Simulation summary

With PET-OMat-S (machine-learned potential), we obtain for TiNb2Cd in P42/mmc a volume per atom of 18.5 Å³/atom.
Calculations on ZnMnCa2O2SeS in P3m1 with MACE-MPA-0 (machine-learned potential) yield a Hill shear modulus of 29.37 GPa, a Young's modulus (Voigt–Reuss–Hill average) of 76.33 GPa, a c11 of 105.9 GPa, a c12 of 44.38 GPa, a c13 of 45.83 GPa and a c33 of 89.36 GPa.
With DFT-HSE06, we obtain for Bi2SO5 in P1 (under 7.5 GPa) a longest S–neighbour distance in the first coordination sphere of 1.518 angstrom and a relative volume variation of -12.02 %.
Calculations on LaTi2B2 in I4/mmm with DFT (LDA) yield a heat of formation of -0.11 eV per atom.
Calculations on AlRu4Ti5 in P4/mmm with DFT-HSE06 yield a heat of formation of -0.85 eV per atom.
With DFT-PBEsol, we obtain for bismuth sulfide (Bi2S3) in P-42_1c a 50th-percentile optical transition energy of 3.206 eV.
With DFT-r2SCAN, we obtain for SrY2Se4 in P2/m a bulk modulus B of 43 GPa.
Calculations on ZnAu6Sc in Cm with DFT-PBEsol yield a calculated density of 15.82 g/cm3, an average nearest-neighbor distance ⟨dNN⟩ of 2.840 angstrom, a cell length a of 11.56 angstrom, a unit-cell edge length b of 8.138 angstrom, a unit-cell edge length c of 9.170 angstrom and a β angle of the conventional unit cell of 109.4 degrees.
With DFT-HSE06, we obtain for Ni4Ti in R-3m (remark: doubtful: the cell isn't fully relaxed) a heat of formation of -0.02 eV per atom.
With HISS, we obtain for InAlCu4S6 in Cm (uniaxially strained by -2% along [001]) a computed band gap of 0.00 eV.
Calculations on GaCoU in P-62m with GAM (remark: doubtful) yield a DOS near EF (about ±0.2 eV) of 1.511 states/eV per atom, a spin polarisation in the vicinity of the Fermi level of 54.63 % and a largest local magnetic moment (spin contribution) of 2.418 Bohr magnetons.
Calculations on CuC4N6 in P42/mnm (on the lattice of MnC4N6) with DFT-PBEsol yield a bulk modulus B of 16 GPa.
With DFT-HSE06, we obtain for MoRe4Ta2 in C2/m a DOS near EF (about ±0.2 eV) of 0.550 states/eV per atom.
With DFT-HSE06, we obtain for neptunium antimonide (NpSb) in P4/mmm (remark: doubtful: it relaxed to a cell whose proportions differ from the given one's by over 8%) a DOS near EF (about ±0.2 eV) of 0.484 states/eV per atom, a spin polarisation in the vicinity of the Fermi level of 44.68 %, a Hill shear modulus of 30.51 GPa, a Young's modulus (Voigt–Reuss–Hill average) of 79.14 GPa, a c11 of 113.1 GPa and a c12 of 46.68 GPa.
Calculations on InBi in Fm-3m with PET-OMAD-S (machine-learned potential) yield a Hill shear modulus of 16.86 GPa, a Young's modulus (Voigt–Reuss–Hill average) of 45.27 GPa, a c11 of 108.8 GPa, a c12 of 17.48 GPa, a c44 of 7.34 GPa and a Poisson's ratio (Voigt–Reuss–Hill average) of 0.343.
With MACE-MPA-0 (machine-learned potential), we obtain for AlOsRuZr in F-43m a bulk modulus B of 214 GPa.
Calculations on ScCuOTe in P4/nmm with MACE-MPA-0 (machine-learned potential) yield a heat of formation of -1.75 eV per atom.
With DFT-r2SCAN, we obtain for Mg3Hg2Se5 in I-4m2 (+0.75% biaxial strain in the (001) plane) a computed band gap of 0.98 eV.
Calculations on Li2HgSiS3Se in Cm with DFT-HSE06 yield a computed lowest direct bandgap of 2.941 eV and a directionally averaged hole effective mass (harmonic mean) of 1.377 m_0.
With EAM (force field), we obtain for ZrTiCo2 in Fm-3m (-2.4% biaxial strain in the (111) plane) a volume per atom of 14.6 Å³/atom.
Calculations on In4Sn4Bi3Sb in P-43m with AM05 yield a computed band gap of 0.00 eV.
Calculations on AuCaBa2 in Pmmn (-0.8% (100) biaxial strain) with OFR2 yield a DOS near EF (about ±0.2 eV) of 1.207 states/eV per atom.
With PBEsol+SOC, we obtain for ReFe3Gd4Si4 in I-42m a magnetic moment per atom of 2.46 μB per atom.
With MACE-MPA-0 (machine-learned potential), we obtain for Al6CuRu3 in P3m1 a Hill shear modulus of 62.82 GPa, a Young's modulus (Voigt–Reuss–Hill average) of 162.7 GPa, a c11 of 218.6 GPa, a c12 of 97.86 GPa, a c13 of 74.36 GPa and a c33 of 262.2 GPa.